DFT results

crystal	space group	method	density of states within about 0.2 eV of the Fermi level [states/eV per atom]
GaBiO2Te	I4mm	r²SCAN	0.192
Hg₄SeSTe₂	P4/mmm	WC	0.560